| Crystal | Space group | System | Theory | Remark | Result |
|---|---|---|---|---|---|
| Sr4Tl2Ge2BiAs | Pm | - | mBEEF | doubtful: it includes the strain energy of another functional's geometry | enthalpy of formation -0.62 eV per atom |
| Sc10Bi5Sb3Te2 | Amm2 | - | r2SCAN-L | - | density of states within about 0.4 eV of the Fermi energy 0.360 states/eV per atom |
| Al2Ga3N3As2 | C2 | - | HLE17 | doubtful | harmonic average of the effective mass of holes over crystal directions 1.888 m_0 |
| ordered Mg0.5Hg0.25Zn0.25S | Cm | under biaxial strain of +3% in the (010) plane | PBEsol | - | atomic volume 23.1 A^3/atom |
| Gd2B3C2 | Cmmm | ε_[001] = -0.75%, uniaxial | PBEsol | - | atomic volume 12.0 A^3/atom |
| Al2CF2 | R-3m | - | r2SCAN+D3(BJ) | - | computed direct gap E_g,dir 1.441 eV |
| Co5Zr | Cmmm | - | LDA (VWN) | - | density of states within about 0.2 eV of the Fermi energy 0.960 states/eV per atom; spin polarization near E_F -43.91 %; largest atomic spin magnetic moment 1.304 Bohr magnetons |
| InYCO | P63mc | - | PBEsol | - | enthalpy of formation -1.18 eV per atom |
| AlCoSrO6 | P-31c | - | r2SCAN | - | atomic volume 12.6 A^3/atom |
| Zn3SnSe3Te | R3m | - | SOGGA | doubtful: it includes the strain energy of another functional's geometry | enthalpy of formation -0.38 eV per atom |
| Al4Pt3IrSr2 | P-4m2 | - | PET-OMAD-S (machine-learned potential) | - | enthalpy of formation -0.89 eV per atom |
| K2SnI6 | Fm-3m | - | r2SCAN+D3(BJ) | - | computed E_gap 0.28 eV |
| CsLuZnF6 | P312 | - | PBEsol+U | - | effective mass of electrons 0.56 m_0 |
| CdY2Cu2 | P4/mbm | - | AM05 | - | density of states within about 0.2 eV of the Fermi energy 0.903 states/eV per atom |
| Ni3Sr2O5 | Cmmm | - | PBEsol | doubtful | enthalpy of formation -1.64 eV per atom |
| ordered CdAlSi0.5Ge0.5O4F | C2 | - | HSE06 | - | computed E_gap 4.45 eV |
| FeZr3Hf3Sb2 | P-62m | - | LDA | - | density of states within about 0.2 eV of the Fermi energy 1.038 states/eV per atom |
| CdNi3 | I4/mmm | constrained to the Ni3Zn lattice | r2SCAN | - | net magnetization 0.26 μB/atom |
| NiMo8 | I4/mmm | - | PBEsol | - | B_0 267 GPa |
| Mo4Ta3 | I4/mmm | - | r2SCAN | - | atomic volume 16.5 A^3/atom |
| BiSr2SbO6 | C2/m | - | SevenNet-l3i5 (machine-learned potential) | - | B_0 123 GPa |
| C30H36Br2N2O4 | P-1 | at 1 GPa | HSE06+D3(BJ) | - | computed E_gap 2.26 eV |
| iron distannide | Fddd | - | r2SCAN | - | ρ 8.242 g/cm3; mean nearest-neighbour (NN) spacing 2.769 Å; a-axis length 5.411 Å; lattice parameter b 9.296 Å; lattice parameter c 18.80 Å; mean bond length between the Fe site and its 10 nearest neighbours 2.794 Å |
| AlIrCa2O6 | C2/m | - | r2SCAN+rVV10 | - | density of states within about 0.2 eV of the Fermi energy 0.311 states/eV per atom; spin polarization near E_F -92.61 %; largest atomic spin magnetic moment 1.085 Bohr magnetons |